Calculated properties

| crystal | case | method | remark | result |
|---|---|---|---|---|
| *SiH2OC(CF3)(CHC(CF3)(O)) dissociation to *hfac + *SiH2 on Ir(111) | hfac: hexafluoroacetylacetonate | RPBE//rev-vdW-DF2 | not checked against measurements; a pose with a barely broken bond is lower | reaction energy (each species adsorbed separately) 0.18 eV |
| copper interstitial in amorphous Ta36Si14N50 | atom relaxed after insertion at the largest voids, unweighted mean over sites | PBEsol on r2SCAN geometries | the same calculation in r2SCAN missed its lab check; a learned potential made the glass; other atoms move most in some hops; some hops end in hardly any well; the glass settled further at some sites; single hops understate the barrier to diffusion | barrier of the easiest single hop 0.95 eV; solution energy at the easiest hop's saddle (against bulk Cu) 1.45 eV |
| scission of a ring bond in cyclo[C(O)CCHCHCCHCHCH2]*, yielding CCHCHCCHCHCH2CO*, on Rh(211) | - | rev-vdW-DF2 | - | C-C distance in the transition state (breaking bond) 1.84 Å; magnitude of the transition state's imaginary frequency (rigid slab) 488 cm-1; net Bader charge on the adsorbate in the transition state -0.86 e; zero-point correction to the forward barrier -0.05 eV |
| wurtzite GaN with B on 2.08% of the cation sites | stress-free, one quasi-random Ga47BN48 cell, single domain | DFT-HSE06 | not checked against measurements | piezoelectric constant e33 0.75 C/m²; piezoelectric constant e31 -0.41 C/m²; piezoelectric constant e15 -0.28 C/m²; piezoelectric constant e31,f of a clamped film -0.59 C/m² |
| Al(111) (clean surface) | surface Al atom (bonded to 7 Al, and to O of the adsorbate; 0.3 Å above the adsorbate-free surface's top heavy atom) beside intact adsorbed MoO2Cl2, 0.91 nm⁻² coverage | r2SCAN on r2SCAN+rVV10 geometries | partly dissociated, with a bond stretched by over 18%; at best metastable, as a reacted form is lower | Bader charge of Al (ground state) 1.03 e; Bader charge of Al (with the core hole, counting its charge) -0.24 e |
| GaN | F-on-N substitution adjacent to a F-on-N substitution, energetically preferred configuration in each charge state | DFT-HSE06 | not checked against measurements | transition level above valence band (+2/0) 2.59 eV; pressure coefficient of the transition level's height above the valence band (+2/0) -7 meV/GPa; pressure coefficient of the transition level's depth below the conduction band (+2/0) 45 meV/GPa |
| Cu_Pt defect in a free-standing 1T-PtSe2 monolayer | - | r2SCAN+rVV10 with spin–orbit coupling | such values missed their lab check | transition level above valence band (+1/0) -0.27 eV; transition level below conduction band (+1/0) 1.67 eV; transition level relative to the vacuum level (+1/0) -6.02 eV; transition level above valence band (0/-1) 0.75 eV; transition level below conduction band (0/-1) 0.65 eV; transition level relative to the vacuum level (0/-1) -5.00 eV |
| gas-phase dissociative ionization e⁻ + TeHMe → TeH⁺ + CH3 + 2 e⁻ | - | PBE0-D3(BJ)//ωB97X-D3(BJ) | not checked against measurements | thermochemical threshold energy at 0 K 11.26 eV |
| TDMAH adsorbed on clean Ni(111) | not dissociated, surface concentration 1.20E14 cm-2 | r2SCAN+rVV10 | - | deformation energy of the surface 0.36 eV; deformation energy of the adsorbate 2.64 eV; interaction energy of the deformed adsorbate and surface -5.92 eV; nonlocal dispersion term of the adsorption energy -1.39 eV |
| aqueous Si–N bond cleavage in Si(NH2)3-NHSiH3 (Si3N4 cluster model) by H2O with the assistance of H3PO4 | 3 additional explicit H₂O, etchant at 1 mol L⁻¹, alternative pathway (associative) rather than the lowest found | LC-ωPBE-D3(BJ)/SMD//B3LYP-D4 | this method missed its lab check; ωB97M-V's Si-N barriers are far below those from measured etch rates | Gibbs energy barrier at 25 °C (largest rise from the reactants or any minimum reached first) 84.8 kJ/mol |
| o-HfO2 (Pca2₁, polar) | (111) film, ε_biax = +2%, homogeneous ferroelectric switching, layer-swapping path (polar to spacer, spacer to polar) | DFT (LDA) | the same calculation in r2SCAN+rVV10 missed its lab check; real films switch at far lower fields | intrinsic coercive field from the path's steepest slope (forward) 19.2 MV/cm; intrinsic coercive field from the path's steepest slope (backward) 19.2 MV/cm |
| clean Ge(001)-2x1 | reaction Si3H8(g) → SiH(SiH3)2* + H* (dissociative adsorption) at neighbouring atoms of two dimers in one row (bare Ge and bare Ge), 2.56 nm² supercell | RPBE//r2SCAN+rVV10 | not checked against measurements | adsorption energy before reaction (negative if bound) 0.49 eV; reaction energy (from the separated reactants to the product) -0.60 eV |